DFT results

With r2SCAN, we obtain for a B$_{4}$ReU(010) slab (space group Cmmm) (thickness t = 4.6 Å) a work function Φ of 3.23 eV.
With PBEsol, we obtain for a film, in (001) orientation, of CSb$_{2}$Ti$_{4}$ (thickness: approx. 14 Å, indexing: ordered cell, substitution: V for outermost Ti) a work function Φ of 4.05 eV.
With PBEsol+SOC, we obtain for a La$_{4}$ScY$_{4}$(100) slab (space group I4/mmm) (thickness t = 10.6 Å) a work function Φ of 3.02 eV.
Calculations on a L21 AlPd$_{2}$Ti(110) slab (thickness t = 15.3 Å) with HISS yield a work function Φ of 4.27 eV.
Calculations on the (001) surface of PtCu6 (space group I4/mmm) (11.4 Å film) with HSE06 yield a work function Φ of 4.22 eV.
With r2SCAN+rVV10, we obtain for an AlCo$_{3}$Zr$_{2}$(10-10) slab (space group P6$_{3}$/mmc) (thickness t = 13.1 Å) a work function Φ of 3.88 eV.
With HSE06, we obtain for a CoRh(001) slab (space group I4$_{1}$/amd) (thickness t = 12.9 Å) (remark: doubtful) a work function Φ of 4.54 eV.
With HSE06, we obtain for a (110) film of TiRuRhZn (about 8 Å thick) a work function Φ of 4.41 eV.
With HSE06, we obtain for the (001) surface of YCu4P2 (space group P42/mnm) (9.4 Å film) a work function Φ of 3.79 eV.
With r2SCAN+SOC, we obtain for the (100) surface of Y2ZrP3 (space group I4/mmm) (9.7 Å film) a work function Φ of 3.61 eV.
With r2SCAN, we obtain for the (100) surface of CaAg3In (space group I4mm) (8.2 Å film) a work function Φ of 3.73 eV.
With PBEsol, we obtain for the (110) surface of AgSn4Se5 (space group I4/m) (19.6 Å film) a work function Φ of 4.53 eV.
With HSE06, we obtain for a Ca$_{8}$Ga$_{2}$Si(110) slab (space group C2/m) (thickness t = 9.9 Å) a work function Φ of 2.84 eV.
With MS1, we obtain for a Bi-for-S substitution (BiS) in a sheet of S$_{2}$Ti (site fraction 1/24) (remark: doubtful) a work function Φ of 4.96 eV.
Calculations on the (100) surface of La2NiGaSi2 (space group Imm2) (4.1 Å film) with HSE06 yield a work function Φ of 2.61 eV.
Calculations on the (110) surface of TiNb2Cu (space group P4mm) (4.6 Å film) with HSE06 yield a work function Φ of 4.28 eV.
Calculations on a film, in (001) orientation, of InPtSr (thickness: approx. 14 Å, indexing: ordered cell, substitution: Cu for outermost Pt) with HISS yield a work function Φ of 3.39 eV.
With PBEsol, we obtain for a La$_{2}$PPd$_{6}$(0001) slab (space group R-3m) (thickness t = 11.3 Å) a work function Φ of 4.30 eV.
Calculations on the (10-10) surface of Sc4Pd2AgIn (space group R-3m) (6.8 Å film) with PBEsol yield a work function Φ of 3.55 eV.
With rVV10, we obtain for a sheet of MoReSe4 (space group Pmmn) (2 layers) a work function Φ of 4.41 eV.
With r2SCAN, we obtain for an IrPt$_{4}$Sc$_{5}$(110) slab (space group P4/mmm) (thickness t = 9.3 Å) a work function Φ of 3.76 eV.
Calculations on the (110) surface of CuInSn (space group F-43m) (17.8 Å film) with LDA yield a work function Φ of 4.53 eV.
Calculations on an As$_{2}$Au$_{2}$BaCa(11-20) slab (space group P-3m1) (thickness t = 8.9 Å) with PBEsol yield a work function Φ of 3.41 eV.
Calculations on a B$_{2}$Ta(100) slab (space group I4$_{1}$/amd) (thickness t = 7.9 Å) with HISS yield a work function Φ of 5.12 eV. Measurements on B2Ta (P6/mmm) find a work function of 4.09 eV (298 K).